Within r2SCAN+rVV10//rev-vdW-DF2, the surface reaction RuO3(OH)_ads → RuO3_ads + OH_ads over Ru(10-11) (remark: this method puts whole depositions too far uphill; a bond is so stretched that an adsorbate may be little more than its pieces) is found to have a reaction energy (each species adsorbed separately) of -0.21 eV.

Within r2SCAN+rVV10, the reaction RuCpEt(CO)2 → Ru(C5H5)(CO)2* + Et* (RuCpEt(CO)2 = dicarbonyl(cyclopentadienyl)(ethyl)ruthenium) on pristine Mo(110) (simulation cell cross-section 1.12 nm²) (remark: not checked against measurements) is found to have a reaction energy (from the separated reactants to the adsorbed products, with the surface annealed) of -5.54 eV.